compound & symmetry & system & functional & remark & result \\
\hline
SrCu & - & (11-20) film, about 8 Å thick & PBEsol & - & a 7.374 Å; b 8.013 Å; mean NN distance 2.722 Å; vertical height h between the lowest and highest atoms 6.290 Å \\
Cu3AsS4 & Pmn21 & Ga substituting for Cu (site 1 of 2), 1 in 12 & r²SCAN+rVV10 & doubtful: it includes the strain energy of another functional's geometry & ΔE_sub -0.1 eV \\
rhombohedral BiInTe2 (11-20) surface & R-3m & 9.0 Å thin film & LDA (VWN) & doubtful: it includes the strain energy of another functional's geometry & E_surf 0.4 J/m2 \\
UAsTe & P4/nmm & neutral U vacancy, 24-atom cell, from the pure elements & AM05 & doubtful: it includes the strain energy of another functional's geometry & formation energy E_f 1.3 eV \\
rhombohedral RuLu6O12 & R-3 & - & PBEsol & - & DOS near EF (about ±0.4 eV) 0.321 states/eV per atom; spin polarisation in the vicinity of the Fermi level 57.26 %; maximum site-projected spin moment 1.169 Bohr magnetons \\
tetragonal Ga2FeMn & P4/mmm & neutral Ga-on-Mn antisite defect (Ga_Mn), pure-element reservoirs, 32-atom supercell & SOGGA & doubtful: it includes the strain energy of another functional's geometry & formation energy E_f 0.6 eV \\
orthorhombic Bi2Sb2S3Se3 & Pmc21 & - & rVV10 & without LO-TO splitting & maximum zone-center phonon frequency (no LO-TO splitting) 266 cm⁻¹ \\
tetragonal AlCo3 & I4/mmm & - & HSE06 & - & DOS near EF (about ±0.4 eV) 0.358 states/eV per atom; spin polarisation in the vicinity of the Fermi level -33.18 %; maximum site-projected spin moment 2.248 Bohr magnetons \\